Calculated properties

the loss of one H atom from adsorbed CH₂C(O)CHCCHC to the Ru(0001) surface, leaving CHC(O)CHCCHC* and H* was studied in rev-vdW-DF2 (remark: not checked against measurements), where its ΔE<sub>r</sub> (each adsorbed species calculated separately) equals 0.24 eV. The reaction O-H* + Si2H6 → O-SiH2(SiH3)* + H2 on model SiOCH: methylated a-SiO<sub>2</sub>, 2.8 Si-CH<sub>3</sub> nm⁻², 1.4 OH nm⁻² (lateral cell area: 1.45 nm²) was studied in HSE06-D3(BJ)//r2SCAN+rVV10 (remark: not checked against measurements; one patch of a glass that a learned potential made; the slab may have a lower form), where its reaction energy to the adsorbed products, relative to the separated reactants equals -1.13 eV, its reaction energy including product desorption, relative to the separated reactants equals -1.07 eV and its product desorption energy equals 0.07 eV. Within r2SCAN+rVV10//rev-vdW-DF2, Al(CH<sub>3</sub>)<sub>3</sub>_ads + MoOF<sub>4</sub>_ads → Al(CH<sub>3</sub>)<sub>3</sub>F_ads + MoOF<sub>3</sub>_ads over Mo(110) (remark: this method puts whole depositions too far uphill) is found to have a ΔE<sub>r</sub> (each adsorbed species calculated separately) of -0.34 eV. Within r2SCAN+rVV10, the reaction Al-O + NH3 → Al-NH2 + H-O of one molecule with one Al-O bond in vitreous Al<sub>2</sub>O<sub>3</sub> (for one 1.88 Å Al–O bond chosen for its low-energy transition state, attacked Al coordinated by 5 O, leaving O by 3 Al, Al–O–Al angles 94° and 131° to that bond) (remark: this method missed its lab check on reaction energies; a learned potential made the glass; other bonds change too; the search is unsure in glasses with a metal; the attacked bond doesn't fully break) is found to have an energy change on reaction, starting from the free gas and the gas-free glass (negative when favoured) of 0.12 eV.